## CaLa2Si2 in P4/mbm
r2SCAN+rVV10 results
net magnetic moment: 0.00 μB/atom

## pyrochlore bismuth pyrotitanate
DFT (r2SCAN) results
volume: 12.5 Å³/atom

## P2O2F4 in Cm
PBE+D3 results
net magnetic moment: 0.00 μB/atom

## BiHgO3 in R3
hybrid DFT (HSE06) results
calculated band gap: 1.60 eV

## LaPdZn4Si2 in P4/mmm
DFT (r2SCAN) results
net magnetic moment: 0.00 μB/atom

## AlThTe3 in R-3
r2SCAN+rVV10 results
volume: 36.0 Å³/atom

## TaOs in Pm-3m
DFT (r2SCAN) results
density: 19.35 g/cm³
cohesive energy: 8.29 eV/atom
states at Fermi level: 1.11 per eV per atom

## YFeGa4 in Pmma
DFT (r2SCAN) results
formation energy: -0.37 eV/atom

## gamma-trigermanium tetranitride
hybrid DFT (HSE06) results
band gap by HSE06: 3.44 eV

## CeSF in P4/nmm
DFT (PBE) results
net magnetic moment: 0.33 μB/atom

## double perovskite Cs2NaScF6
an optimally tuned hybrid with spin-orbit coupling results
calculated band gap: 12.18 eV

## Cd2SnGeAs4 in I-4
r2SCAN+rVV10 results
net magnetic moment: 0.00 μB/atom

## TlY2CuO4 in R-3m
DFT (r2SCAN) results
formation energy: -2.54 eV/atom

## VMnOsSi in F-43m
DFT (r2SCAN) results
net magnetic moment: 0.00 μB/atom

## Ti3Mo2C5 in R-3m
DFT (PBE) results
formation energy: -0.52 eV/atom

## ReMn3H2 in P-3m1
DFT (PBE) results
bulk modulus: 275 GPa

## Tl3ScF6 in R-3c
DFT (r2SCAN) results
formation energy: -2.85 eV/atom

## Mn3Co6Ge2Si in P-3m1
DFT (r2SCAN) results
net magnetic moment: 1.25 μB/atom

## SrHfS2 in P63/mmc
r2SCAN+rVV10 results
bulk modulus: 100 GPa

## LaPd3Pb2 in P6/mmm
DFT (r2SCAN) results
formation energy: -0.41 eV/atom

## zinc dihydroxide in Pna21
r2SCAN+rVV10 results
density: 3.94 g/cm³
cohesive energy: 3.69 eV/atom
lab value: Zn(OH)2 (orthorhombic, P212121): density 3.053 g/cm³ (298 K)

## monoclinic dibarium titanate
r2SCANh results
calculated band gap: 5.62 eV

## Mn6Ge11O28 in P-1
r2SCAN+U+rVV10 results
remark: the magnetic order is undecided
net magnetic moment: 0.22 μB/atom

## Ni4BeGe in P4/mmm
DFT (r2SCAN) results
formation energy: -0.30 eV/atom

## CrTiF5 in C2/m
DFT (PBE) results
formation energy: -2.84 eV/atom

## thallium monofluoride in P213
optB86b-vdW results
density: 8.66 g/cm³
lab value: TlF (Pbcm): density 8.23 g/cm³ (277 K)

## NaIr2B2 in Fddd
DFT (r2SCAN) results
net magnetic moment: 0.00 μB/atom

## LaTiTaO6 in Pna21
DFT (r2SCAN) results
net magnetic moment: 0.00 μB/atom

## dibromogermane in P-1
r2SCAN+D4 results
volume: 23.5 Å³/atom

## cubic perovskite TlCoF3
r2SCAN+U fit to orders, Monte Carlo results
Néel temperature by the fit to orders: 110 K
lab value: Néel temperature 94 K

## Mg7Ag in P-6m2
DFT (r2SCAN) results
density: 2.73 g/cm³
energy above competing phases: 29 meV/atom
cohesive energy: 1.90 eV/atom
states at Fermi level: 0.32 per eV per atom

## LuUSe4 in Imm2
DFT (r2SCAN) results
largest atomic moment: 2.15 μB
magnetisation: 0.00 T
size of the spin polarisation at Fermi level: 0.0 %
lead of parallel spins over the best other order: -10 meV per magnetic atom